With MS2, we obtain for a (1 0 0)-oriented AlAs2Ga2N surface (I-4m2, tetragonal) (film 3.7 angstroms in thickness) an electron affinity χ of 4.36 eV.
Calculations on a neutral phosphorus antisite on the boron site (site 2 of 2) in AlB3P4 (P-4m2, tetragonal) (32-atom supercell, referenced to the pure elements) with PBEsol+D3(BJ) (remark: doubtful: it includes the strain energy of another functional's geometry) yield a defect formation energy of 2.10 eV.
Calculations on a (11-20)-oriented AlInO3 surface (R3m, rhombohedral) (film 9.7 angstroms in thickness) with HSE06@PBE yield a computed bandgap of 2.94 eV.
With GGA-PBEsol, we obtain for a free-standing 2D crystal of S2Zr an electron affinity χ of 5.35 eV.
With rev-vdW-DF2, we obtain for GeN4Si2 (P21/m, monoclinic) an electron band mass of 0.42 m_e.
Calculations on ordered Si0.25Ge0.75 (P-4m2, tetragonal) with GFN1-xTB (tight binding) yield a frequency of the highest optical mode at Γ in the computed cell of 318.3 cm-1 and a ΔH_mix from the Fd-3m end members Si and Ge of -35.35 meV/atom.
Calculations on a neutral selenium antisite on the indium site (site 2 of 2) in epsilon-InSe (+2% biaxial strain in the (0001) plane, 32-atom supercell) with PBE+D3(BJ) (remark: doubtful: the moment doesn't fit the electron count, so bands are partly filled on this k-mesh) yield a total spin magnetic moment of the cell of 0.652 μB and a max. atomic spin moment ms of 0.162 μB.
Calculations on a neutral sulfur antisite on the tantalum site in a sheet of S2Ta (36 atoms per supercell) with optB88-vdW yield a WF of 5.32 eV.
With PET-OMAD-S (machine-learned potential), we obtain for ordered PbS0.5Se0.5 (P4mm, tetragonal) a formation energy of -0.53 eV atom⁻¹.
With GGA-PBE, we obtain for a (11-20)-oriented AlAsGa3P3 surface (R3m, rhombohedral) (film 9.7 angstroms in thickness) an electron affinity χ of 4.33 eV.
Calculations on Al substituting for Si in 2H-SiC (P63mc) (1 in 18) with GGA-PBE (remark: doubtful) yield a total spin magnetic moment of the cell of 0.000 μB and a max. atomic spin moment ms of 0.000 μB.
Calculations on a (0001)-oriented Ag3Au surface (P63/mmc, hexagonal) (film 4.7 angstroms in thickness) with GGA-PBEsol yield an average nearest-neighbor distance of 2.865 Å, a vertical distance between the film's topmost and bottommost nuclei of 2.398 Å and a shortest interatomic distance of 2.865 Å.